According to PBEsol on HSE06 geometries, a regular Si-Si bond with added NH (charge 0; 0.8 Å into the Si from the interface; nearest its centre are N at 0.0 Å, H at 1.0 Å and Si at 1.7 Å) in a stack of (001) silicon with a nitrided SiO$_2$ dielectric (remark: atoms' shifts narrowly missed their lab check; one small model of the interface) has a defect-induced Si 2p core-level binding energy shift (initial-state approximation, mean of 2 atoms at 1.7 Å from the defect centre) of -0.04 eV, a N 1s ΔBE due to the defect (initial state, single atom, r = 2.7 Å from the defect centre) of -0.19 eV, an O 1s ΔBE due to the defect (initial state, single atom, r = 2.7 Å from the defect centre) of -0.01 eV, an O 1s ΔBE due to the defect (initial state, single atom, r = 2.8 Å from the defect centre) of 0.00 eV, a defect-induced Si 2p core-level binding energy shift (initial-state approximation, mean of 2 atoms at 3.0 Å from the defect centre) of -0.11 eV and a Si 2p ΔBE due to the defect (initial state, single atom, r = 3.2 Å from the defect centre) of 0.13 eV.